DFT results

Within DFT-PBEsol, the band of the O-H stretch of hydrogen-bonded OH bonded to two Al and Ru (the higher in wavenumber of 2 such; one mode per cell) at the reacting site after the step O-H* + Ru(EtCp)2 → O-Ru(EtCp)* + EtCpH on hydroxylated α-Al2O3(0001), with 15.3 bridging OH per nm² (1.4 nm² cell) (remark: the product may have lower forms) is found to have an avg. bond length (stretching bonds) of 0.984 Å.